According to DFT-r2SCAN, SrFePdP in P4/nmm, no. 129 has a density of states at the Fermi level of 0.33 per eV per atom.

At the DFT-r2SCAN level, Sr₂MgAl₃ in R3̄m, no. 166 shows a density of states at the Fermi level of 0.52 per eV per atom.

At the DFT-r2SCAN level, MgPd₂Cu₂ in C2/m, no. 12 shows a density of states at the Fermi level of 0.34 per eV per atom.

At the DFT-r2SCAN level, Ta₃NbAu in P1̄, no. 2 shows a density of states at the Fermi level of 0.89 per eV per atom.

At the DFT-r2SCAN level, MnPd₅Pt₂ in Pbam, no. 55 shows a density of states at the Fermi level of 1.23 per eV per atom.

At the r2SCAN+rVV10 level, Tc₂O₃Cl₄ in C2/m, no. 12 shows a density of states at the Fermi level of 0.11 per eV per atom.

According to DFT-r2SCAN, ScAu₈Al₂ in C2/m, no. 12 has a density of states at the Fermi level of 0.26 per eV per atom.

At the DFT-r2SCAN level, Mg₂Pd₅Ag in I4/mmm, no. 139 shows a density of states at the Fermi level of 0.68 per eV per atom.

According to DFT-r2SCAN, LaRhZnSi₂ in I4̄m2, no. 119 has a density of states at the Fermi level of 0.44 per eV per atom.

According to DFT-r2SCAN, Ca₂AlRhO₆ in C2/m, no. 12 has a density of states at the Fermi level of 0.32 per eV per atom.

According to DFT-r2SCAN, TiNiP in P6̄2m, no. 189 has a density of states at the Fermi level of 0.57 per eV per atom.

According to DFT-r2SCAN, BaMgAlGe2 in I-4m2 has a density of states at the Fermi level of 0.38 per eV per atom.

According to DFT-r2SCAN, La₅Rh₃ in P1̄, no. 2 has a density of states at the Fermi level of 0.71 per eV per atom.

At the DFT-r2SCAN level, Ti₃Mn₂Au in P4/mmm, no. 123 shows a density of states at the Fermi level of 0.77 per eV per atom.

At the DFT-r2SCAN level, Sr₃IrCu in Pmmn, no. 59 shows a density of states at the Fermi level of 0.27 per eV per atom.

At the DFT-r2SCAN level, Rb₂Am₃O₆ in C2/m, no. 12 shows a density of states at the Fermi level of 0.34 per eV per atom.

According to DFT-r2SCAN, Ba₃CaSn₃ in Cmcm, no. 63 has a density of states at the Fermi level of 0.12 per eV per atom.

According to DFT-r2SCAN, Ba₂PdAu₃Al₄ in P4̄m2, no. 115 has a density of states at the Fermi level of 0.55 per eV per atom.

According to DFT-r2SCAN, Ru₂Rh in C2/m, no. 12 has a density of states at the Fermi level of 0.93 per eV per atom.

According to DFT-r2SCAN, ZnIn2Ga6 in P2/m has a density of states at the Fermi level of 0.36 per eV per atom.

According to DFT-r2SCAN, Tb2ReB6 in Pbam has a density of states at the Fermi level of 0.18 per eV per atom.

At the DFT-r2SCAN level, Fe2Ni5Rh4 in C2/m shows a density of states at the Fermi level of 0.83 per eV per atom.

At the DFT-r2SCAN level, Mg₃Sb in Pm3̄m, no. 221 shows a density of states at the Fermi level of 0.37 per eV per atom.

At the DFT-r2SCAN level, RuAl₁₄ in P4₂/mnm, no. 136 shows a density of states at the Fermi level of 0.40 per eV per atom.

According to DFT-r2SCAN, La3CuIn3 in C2/m has a density of states at the Fermi level of 0.66 per eV per atom.

According to DFT-r2SCAN, CaMgAl in Amm2, no. 38 has a density of states at the Fermi level of 0.49 per eV per atom.

According to DFT-r2SCAN, Hf4CoC2 in Cmcm has a density of states at the Fermi level of 0.35 per eV per atom.

According to DFT-r2SCAN, YbCo₂Si₂ in I4/mmm, no. 139 has a density of states at the Fermi level of 0.81 per eV per atom.

At the DFT-r2SCAN level, rock-salt ThN in Fm3̄m, no. 225 shows a density of states at the Fermi level of 0.51 per eV per atom.

According to DFT-r2SCAN, Dy₅Mg₂₄ in I4̄3m, no. 217 has a density of states at the Fermi level of 0.61 per eV per atom.

According to DFT-r2SCAN, CaSc₂Zr₃N₆ in C2/m, no. 12 has a density of states at the Fermi level of 0.20 per eV per atom.

At the r2SCAN+rVV10 level, Ca₃Sb₂F in Pnma, no. 62 shows a density of states at the Fermi level of 0.15 per eV per atom.